Ir2AuZn3 (P4/mmm) was studied in r²SCAN, where its a-axis length equals 3.093 Å, its c-axis length equals 8.882 Å, its density ρ equals 15.20 g cm⁻³, its average nearest-neighbor distance ⟨d_NN⟩ equals 2.608 Å and its smallest interatomic separation equals 2.574 Å.
The (100) surface of Li2RuSnO6 (Pnn2) (7.4 Å film) was studied in HSE06, where its D(E) averaged from about 0.2 eV below to about 0.2 eV above E_F equals 0.075 states/eV per atom, its spin polarization P close to the Fermi level equals -100 % and its max. atomic spin moment m_s equals 1.860 μ_B.
InSiTe3 (P-31m) was studied in GAM, where its m_e* equals 0.30 m_0.
Sn substituting for Pb (site 1 of 2) in Pb3O4 (Pbam) (1 in 12) was studied in r²SCAN, where its a-axis length equals 6.951 Å, its cell parameter along the b axis equals 9.897 Å, its c-axis length equals 3.415 Å, its average distance from the dopant site to its 6 nearest neighbors equals 2.110 Å and its relative variation of the volume per atom equals -1.554 %.
Within SOGGA, the (10-10) surface of Zr3Au3Cu2 (P-62m) (5.9 Å thick film) is found to have a D(E) averaged from about 0.2 eV below to about 0.2 eV above E_F of 1.470 states/eV per atom.
NbW2MoB4 (Amm2) was studied in LDA (remark: doubtful: the average over energy may be far from the value at the Fermi level itself, and can even change the other way), where its D(E) averaged from about 0.4 eV below to about 0.4 eV above E_F equals 0.382 states/eV per atom.
Within r2SCAN+D3(BJ), the (11-20) surface of Ca2MgO3 (P-3m1) (9.7 Å thick film) is found to have a VBM depth below vacuum of 4.0 eV.
Within r2SCAN+D3(BJ), a Pb-for-Ga substitution (Pb_Ga) in In5GaSe3S3 (P3m1) (sublattice concentration 1/4) is found to have an a-axis length of 3.931 Å, a c-axis length of 24.72 Å, an average distance from the dopant site to its 4 nearest neighbors of 2.824 Å and a relative variation of the volume per atom of 1.726 %.